First-principles data

| compound | method | remark | result |
|---|---|---|---|
| a single Mo adatom at a B step (with a triangular microfacet) of Au(111) | r2SCAN+rVV10 | this method missed its lab check on barriers; the adatom is metastable, as it's lower once it enters or rearranges the surface | upper-terrace diffusion barrier (hopping) 0.076 eV; migration barrier along the step bottom, by hopping 0.413 eV; interlayer hopping barrier Ea, upper step edge → lower terrace 0.403 eV; saddle-point energy for hopping down the step relative to the terrace-diffusion saddle point 0.341 eV; Ea for step descent by exchange (initial state at the upper step edge) 0.054 eV; step-edge (Ehrlich–Schwoebel) barrier for interlayer exchange, descent saddle minus terrace saddle -0.007 eV |
| a single Cu adatom at a close-packed step, with Zn in every second site of its edge, of Cu(100) | DFT (PBEsol) | the same calculation in r2SCAN+rVV10 missed its lab check on barriers; the added element's arrangement is assumed | upper-terrace diffusion barrier (hopping) 0.633 eV; migration barrier along the step bottom, by hopping 0.408 eV; interlayer hopping barrier Ea, upper step edge → lower terrace 0.878 eV; saddle-point energy for hopping down the step relative to the terrace-diffusion saddle point 0.341 eV; Ea for step descent by exchange (initial state at the upper step edge) 0.403 eV; step-edge (Ehrlich–Schwoebel) barrier for interlayer exchange, descent saddle minus terrace saddle -0.134 eV |
| single adsorbed Ru atom at a B step on Ru(0001) with a triangular microfacet and an ordered Cu in every third edge site | r2SCAN+rVV10 | this method missed its lab check on barriers; the program warned about an electronic state; functionals disagree on its spin; the slab's magnetism may be an artefact; the added element's arrangement is assumed | upper-terrace diffusion barrier (hopping) 0.603 eV; migration barrier along the step bottom, by hopping 0.806 eV; interlayer hopping barrier Ea, upper step edge → lower terrace 0.791 eV; saddle-point energy for hopping down the step relative to the terrace-diffusion saddle point 0.398 eV; Ea for step descent by exchange (initial state at the upper step edge) 0.244 eV; step-edge (Ehrlich–Schwoebel) barrier for interlayer exchange, descent saddle minus terrace saddle -0.149 eV |
| isolated Mo adatom at the A-type step (square microfacet) of Co(0001) | RPBE | the same calculation in r2SCAN+rVV10 missed its lab check on barriers; functionals disagree on its spin | upper-terrace diffusion barrier (hopping) 0.299 eV; migration barrier along the step bottom, by hopping 0.522 eV; saddle-point energy for hopping down the step relative to the terrace-diffusion saddle point 0.680 eV; Ea for step descent by exchange (initial state at the upper step edge) 0.139 eV; step-edge (Ehrlich–Schwoebel) barrier for interlayer exchange, descent saddle minus terrace saddle 0.072 eV |
| Ir/Ir(111), single adatom at a B-type step | r2SCAN+rVV10 | this method missed its lab check on barriers | upper-terrace diffusion barrier (hopping) 0.363 eV; migration barrier along the step bottom, by hopping 1.029 eV; interlayer hopping barrier Ea, upper step edge → lower terrace 0.388 eV; saddle-point energy for hopping down the step relative to the terrace-diffusion saddle point -0.202 eV; Ea for step descent by exchange (initial state at the upper step edge) 0.552 eV; step-edge (Ehrlich–Schwoebel) barrier for interlayer exchange, descent saddle minus terrace saddle -0.038 eV |
| a single W adatom at an A step (with a square microfacet) of Pt(111) | DFT (PBEsol) | the same calculation in r2SCAN+rVV10 missed its lab check on barriers; the adatom is metastable, as it's lower once it enters or rearranges the surface | upper-terrace diffusion barrier (hopping) 0.221 eV; migration barrier along the step bottom, by hopping 1.185 eV; interlayer hopping barrier Ea, upper step edge → lower terrace 1.458 eV; saddle-point energy for hopping down the step relative to the terrace-diffusion saddle point 1.009 eV; Ea for step descent by exchange (initial state at the upper step edge) 0.075 eV; step-edge (Ehrlich–Schwoebel) barrier for interlayer exchange, descent saddle minus terrace saddle -0.375 eV |
| a single Co adatom at a B step (with a triangular microfacet) of Rh(111) | DFT (PBEsol) | the same calculation in r2SCAN+rVV10 missed its lab check on barriers | upper-terrace diffusion barrier (hopping) 0.232 eV; migration barrier along the step bottom, by hopping 0.460 eV; interlayer hopping barrier Ea, upper step edge → lower terrace 0.614 eV; saddle-point energy for hopping down the step relative to the terrace-diffusion saddle point 0.467 eV; Ea for step descent by exchange (initial state at the upper step edge) 0.384 eV; step-edge (Ehrlich–Schwoebel) barrier for interlayer exchange, descent saddle minus terrace saddle 0.237 eV |
| isolated Cu adatom at the A-type step (square microfacet) of Ni(111) | RPBE | the same calculation in r2SCAN+rVV10 missed its lab check on barriers | upper-terrace diffusion barrier (hopping) 0.063 eV; migration barrier along the step bottom, by hopping 0.302 eV; interlayer hopping barrier Ea, upper step edge → lower terrace 0.428 eV; saddle-point energy for hopping down the step relative to the terrace-diffusion saddle point 0.349 eV; Ea for step descent by exchange (initial state at the upper step edge) 0.624 eV; step-edge (Ehrlich–Schwoebel) barrier for interlayer exchange, descent saddle minus terrace saddle 0.545 eV |
| individual Co adatom at the Al(111) B-step with triangular microfacets | DFT (PBEsol) | the same calculation in r2SCAN+rVV10 missed its lab check on barriers; the adatom is metastable, as it's lower once it enters or rearranges the surface; it may sink or react before it hops | upper-terrace diffusion barrier (hopping) 0.265 eV; migration barrier along the step bottom, by hopping 0.416 eV; interlayer hopping barrier Ea, upper step edge → lower terrace 0.626 eV; saddle-point energy for hopping down the step relative to the terrace-diffusion saddle point 0.361 eV; Ea for step descent by exchange (initial state at the upper step edge) 0.196 eV; step-edge (Ehrlich–Schwoebel) barrier for interlayer exchange, descent saddle minus terrace saddle -0.070 eV |
| single Ir adatom at a close-packed step of Ta(110) | r2SCAN+rVV10 | this method missed its lab check on barriers; the program warned about an electronic state; the slab's magnetism may be an artefact | upper-terrace diffusion barrier (hopping) 0.790 eV; interlayer hopping barrier Ea, upper step edge → lower terrace 1.870 eV; saddle-point energy for hopping down the step relative to the terrace-diffusion saddle point 1.133 eV; Ea for step descent by exchange (initial state at the upper step edge) 0.755 eV; step-edge (Ehrlich–Schwoebel) barrier for interlayer exchange, descent saddle minus terrace saddle 0.018 eV |
| one adsorbed Mo atom at a step along the close-packed direction of Mo(110) with an alternating Mo–Ge edge | r2SCAN+rVV10 | this method missed its lab check on barriers; the adatom is metastable, as it's lower once it enters or rearranges the surface; the slab's magnetism may be an artefact; the added element's arrangement is assumed | upper-terrace diffusion barrier (hopping) 0.616 eV; migration barrier along the step bottom, by hopping 0.706 eV; interlayer hopping barrier Ea, upper step edge → lower terrace 1.664 eV; saddle-point energy for hopping down the step relative to the terrace-diffusion saddle point 1.950 eV; step-edge (Ehrlich–Schwoebel) barrier for interlayer exchange, descent saddle minus terrace saddle 0.797 eV |
| a single Ru adatom at an A step (with a square microfacet) of Ag(111) | r2SCAN+rVV10 | this method missed its lab check on barriers; the adatom is metastable, as it's lower once it enters or rearranges the surface | upper-terrace diffusion barrier (hopping) 0.038 eV; migration barrier along the step bottom, by hopping 0.411 eV; interlayer hopping barrier Ea, upper step edge → lower terrace 0.658 eV; saddle-point energy for hopping down the step relative to the terrace-diffusion saddle point 0.668 eV; Ea for step descent by exchange (initial state at the upper step edge) 0.134 eV; step-edge (Ehrlich–Schwoebel) barrier for interlayer exchange, descent saddle minus terrace saddle 0.144 eV |